Calculated properties

With r²SCAN+rVV10, we obtain for a free-standing (100) film of 8 cation layers cut from tetragonal (P42/nmc) HfO2 (indexed on a 3.6 × 3.6 × 5.2 Å cell, with 1 × (3 O replaced by 2 N) on each face per 37 Å² cell) (remark: not checked against measurements; it may have no barrier to the lower form; only metastable; the k-mesh can miss a band edge) an average bulk-based EA of the two surfaces of 1.27 eV.
Calculations on a free-standing (010) film of 8 cation layers cut from polar orthorhombic (Pca21) ZrO2 (polar axis c, in-plane lattice relaxed, with areas as cut, bare) with r²SCAN+rVV10 (remark: not checked against measurements; the k-mesh can miss a band edge) yield an average bulk-based EA of the two surfaces of 3.29 eV.